{"compound": "GeIrS", "space_group": "P2_1/c", "method": "PBE", "volume [Å³ per atom]": 17}